First-principles data

We ran HSE06 on K₂Np₂PuSe₆ in C2/m and found that its computed band gap is 1.12 eV.

When holes in ZnSnO₃ in R3̄c is calculated with HSE06 + spin-orbit coupling, the Seebeck coefficient at 900 K (doping 1e+18 per cm³) is 856 μV/K, the Seebeck coefficient at 900 K (doping 1e+19 per cm³) is 658 μV/K, the Seebeck coefficient at 900 K (doping 1e+20 per cm³) is 460 μV/K and the Seebeck coefficient at 900 K (doping 1e+21 per cm³) is 264 μV/K.

When C₂₀H₂₀I₂N₈ in P1̄ is calculated with r²SCAN+rVV10, the mean Bader charge (H) is 0.12 e.

We ran r2SCAN on Sc₂AuGa in P4/mmm and found that its field gradient Vzz (Au) is 1.66 ×10²¹ V/m² and its field gradient's asymmetry (Au) is 0.00.

We ran r²SCAN+U on K2TlNi3F12 in R-3m and found that its field gradient's asymmetry (Ni) is 0.29.

We ran r²SCAN+rVV10 shifted to the HSE06 gap on C₃₀H₃₂N₆NiO₄P₂S₄ in P1̄ and found that its onset of direct absorption at 10 per μm is 4.27 eV.

When CsVS₃ in P1̄ is calculated with r²SCAN+rVV10 shifted to the HSE06 gap, the refractive index at long wavelengths is 2.57, the electronic permittivity is 6.71, the refractive index at 589 nm is 2.68, the birefringence at long wavelengths is 0.683, the birefringence at 589 nm is 0.634 and the onset of direct absorption at 1 per μm is 1.63 eV.

We ran HSE06 + spin-orbit coupling on NaAsS2 in P21/c and found that its undoped Seebeck coefficient with scattering by density of states (900 K) is -1098 μV/K.

We ran r2SCAN on NpN in Fm-3m and found that its states at the Fermi level per eV per atom of its element (Np 6d) is 0.26, its states at the Fermi level per eV per atom of its element (Np 5f) is 0.90 and its states at the Fermi level per eV per atom of its element (N 2p) is 0.043.

When LiVHP₂O₇ in P1̄ is calculated with r²SCAN + spin-orbit coupling, the orbital moments (spins along [−0.35 1 −0.31], V) is -0.027 μB.

We ran r2SCAN on the 197Au Mössbauer spectrum of SrCaPtAu in Amm2 and found that its quadrupole splitting (Au) is 2.22 mm/s, its field gradient Vzz (Au) is 20.9 ×10²¹ V/m² and its field gradient's asymmetry (Au) is 0.04.

When CoPt4 in I4/m is calculated with r²SCAN + spin-orbit coupling, the orbital moments (spins along c, Co) is 0.059 μB, the orbital moments (spins along c, Pt) is 0.082 μB, the orbital moments (spins along [110], Co) is 0.043 μB and the orbital moments (spins along [110], Pt) is 0.085 μB.

We ran r²SCAN+rVV10 on Ca5P3 in I4/mcm and found that its hole mass (in the ab plane) is 1.4 m_e and its hole mass (along c) is 0.64 m_e.

We ran HSE06 on carbon substituting for oxygen next to barium substituting for hafnium in monoclinic HfO₂ in P2₁/c (remark: the host may rearrange around Ba_Hf–C_O(+6); Ba_Hf–C_O(+6) may not be converged) and found that its metastable transition level above valence band (+6/+5) is 0.61 eV and its metastable transition level below conduction band (+6/+5) is 5.12 eV.

We ran r²SCAN + spin-orbit coupling on ZrTa₂Mn₃ in P4/mmm and found that its orbital moments (spins along a, Zr) is -0.005 μB.

We ran r2SCAN on CaAuZn₄ in Cmcm and found that its quadrupole coupling size (Au) is 168 MHz and its highest NQR line (Au) is 93.2 MHz.

When Cd on Si's site in diamond cubic Si in Fd-3m is calculated with HSE06, the transition level above valence band (+1/0) is 0.23 eV, the transition level below conduction band (+1/0) is 0.91 eV, the transition level above valence band (0/-1) is 0.55 eV, the transition level below conduction band (0/-1) is 0.60 eV, the transition level above valence band (-1/-2) is 1.03 eV and the transition level below conduction band (-1/-2) is 0.12 eV. Experiment gives Si (Fd-3m) a defect level above the valence band of 0.55 eV (for Cd, acceptor), a defect level below the conduction band of 0.45 eV (for Cd, acceptor), a defect level above the valence band of 0.55 eV (for Cd, double acceptor, singly charged level) and a defect level below the conduction band of 0.45 eV (for Cd, double acceptor, substitutional).

When SrAuSn in P6̄m2 is calculated with r2SCAN, the field gradient Vzz (Au) is 45.7 ×10²¹ V/m² and the field gradient's asymmetry (Au) is 0.00.

When the 197Au Mössbauer spectrum of Pd₄AuIn in C2/m is calculated with r2SCAN, the quadrupole splitting (Au) is 1.07 mm/s, the field gradient Vzz (Au) is 9.92 ×10²¹ V/m² and the field gradient's asymmetry (Au) is 0.29.

When V₄Cr₃Fe₂ in P3̄m1 is calculated with r²SCAN + spin-orbit coupling, the magnetic anisotropy constant is 0.20 MJ/m³ and the magnetic anisotropy energy is 0.016 meV per magnetic atom.

We ran r²SCAN + spin-orbit coupling on MgMnPd2 in I4/mmm and found that its magnetic anisotropy constant is -0.36 MJ/m³ and its magnetic anisotropy energy is -0.14 meV per magnetic atom.

When CuGaSeS in I212121 is calculated with GW (G0W0@r²SCAN), the computed least direct gap is 1.75 eV, the computed band gap with spin-orbit coupling is 1.74 eV and the computed least direct gap with spin-orbit coupling is 1.74 eV. Experimentally, CuGaSeS (I-42d) has an optical gap of 1.92 eV (temperature not clearly stated, probably 77 K, absorption).

We ran HSE06 + spin-orbit coupling on holes in Pd₂In₂O₇ in Fd3̄m and found that its Seebeck coefficient at 900 K (doping 1e+18 per cm³) is 859 μV/K, its Seebeck coefficient at 900 K (doping 1e+19 per cm³) is 661 μV/K, its Seebeck coefficient at 900 K (doping 1e+20 per cm³) is 463 μV/K and its Seebeck coefficient at 900 K (doping 1e+21 per cm³) is 269 μV/K.

We ran r2SCAN on SrCa₅ in Cm and found that its nearest neighbours (Sr–Ca) is 3.98 Å.